{"formula": "UWO5", "sg": "P2221", "xc": "r2SCAN", "compression modulus [GPa]": 143}
{"formula": "GeTa2O6", "sg": "Pnma", "xc": "r2SCAN", "ΔE_f [eV atom⁻¹]": -2.6}
{"formula": "MgHg4Se5", "sg": "I-4m2", "case": "F_{i}", "xc": "a hydrogen-like model (on r2SCAN+rVV10's band mass)", "remark": "a hydrogen-like estimate", "energy of the defect's acceptor level (E_VBM = 0) [eV]": 0.02, "min(E_T − E_V, E_C − E_T) for the deepest defect level [eV]": 0.02}
{"formula": "Ti3GeO8", "sg": "C222", "xc": "a calculation of effective masses (r2SCAN on HSE06's structure, without spin-orbit coupling)", "lightest principal electron mass [m₀]": 0.71, "electron effective mass in the heaviest direction [m₀]": 20.99, "electron density-of-states effective mass [m₀]": 1.81, "CB to CB+1 separation ΔE at the CBM k-point [eV]": 0.47, "smallest splitting between the lowest and next conduction bands near the conduction band minimum [eV]": 0.37, "energy of the lowest opposite-spin conduction state above the conduction band minimum [eV]": 0.00}
{"formula": "SrNb4O6", "sg": "P4/mmm", "case": "Sc_{i}", "xc": "r2SCAN", "remark": "with one Nb atom pushed out of its site, with the framework broken", "binding energy of a single interstitial Sc atom [eV]": -0.47}
{"formula": "CaSc5Pd6", "sg": "P4/mmm", "case": "neutral V_{Sc}, Sc-rich", "xc": "r2SCAN", "E_form [eV]": 2.1}
{"formula": "Ag8Se(110)", "sg": "I4/mmm", "xc": "r2SCAN+rVV10", "γ_surf [J m⁻²]": 1.0}
{"formula": "HgCd4Te5", "sg": "R3m", "case": "Zn_{i}", "xc": "r2SCAN+rVV10", "remark": "with one Hg atom pushed out of its site, may include the filling of a band", "single-Zn insertion potential [V]": -0.44}
{"formula": "PbCu2SiS4", "sg": "P3221", "xc": "r2SCAN+rVV10", "particle elongation (Gibbs–Wulff construction)": 1.04, "flatness of the equilibrium crystal shape": 1, "Wulff area ratio A_{hkl}/A_total for the dominant form [%]": 37, "⟨γ⟩_Wulff [J m⁻²]": 0.536, "formation energy ΔE_f for a 5 nm crystallite [eV atom⁻¹]": -0.498, "Wulff shape sphericity Ψ": 0.92}
{"formula": "NaNdPdO3", "sg": "C2/m", "xc": "GW (G₀W₀@r2SCAN)", "remark": "4f levels left out", "theoretical VBM–CBM gap [eV]": 2.3}
{"formula": "Ag8Bi7MoF32", "sg": "C2/m", "xc": "r2SCAN0", "volumetric mass density [g/cm3]": 6.98, "energy relative to competing phases [meV/atom]": 36}
{"formula": "LiNbO3-type zinc tin trioxide", "experiment": "band gap 3.4 eV", "xc": "G0W0 with spin-orbit coupling", "theoretical VBM–CBM gap [eV]": 3.6}
{"formula": "cinnabar-type mercury(II) selenide", "experiment": "HgSe (F-43m): density 8.25 g/cm³ (300 K), cohesive energy 1.82 eV per atom (298 K)", "xc": "r2SCAN+rVV10", "volumetric mass density [g/cm3]": 8.89, "energy relative to competing phases [meV/atom]": -157, "E_coh [eV atom⁻¹]": 1.98}
{"formula": "Ba2TiS4", "sg": "Pnma", "case": "no spin", "xc": "r2SCANh", "ΔE_f [eV atom⁻¹]": -2.2}
{"formula": "AgHg2InS4(31-3)", "sg": "Cm", "xc": "r2SCAN", "γ_surf [J m⁻²]": 0.3}
{"formula": "Ni3PtSi4", "sg": "P21/m", "xc": "r2SCAN", "compression modulus [GPa]": 184}
{"formula": "Cd8Te7S", "sg": "F-43m", "xc": "r2SCAN+rVV10", "ΔE_f [eV atom⁻¹]": -0.5}
{"formula": "Ga2TeSe2", "sg": "I41md", "case": "(110) surface", "xc": "r2SCAN", "ionization energy [eV]": 5.6}
{"formula": "Sr3Ge2O7", "sg": "P21/m", "xc": "r2SCAN+rVV10", "theoretical VBM–CBM gap [eV]": 3.4}
{"formula": "spinel manganous ferrite", "case": "start: HSE06", "xc": "spin-polarised G₀W₀@HSE06", "separation between the conduction band edge and the lowest unoccupied d level in G₀W₀ starting from HSE06 [eV]": 0.00}
{"formula": "ScAg3Zn8", "sg": "P3m1", "xc": "LDA", "compression modulus [GPa]": 116}
{"formula": "Sn11RuO24", "sg": "Pmmm", "xc": "HSEsol", "ΔE_f [eV atom⁻¹]": -1.7}
{"formula": "Al8SnGe7O28", "sg": "P1", "xc": "HSE06", "ΔE_f [eV atom⁻¹]": -2.3}
{"formula": "BaMgO2(010)", "sg": "Cmcm", "xc": "the study of adsorption in HSE06 (starting from r2SCAN's structures)", "remark": "at this coverage", "hybrid-DFT (HSE06) adsorption energy for *H [eV]": 0.344}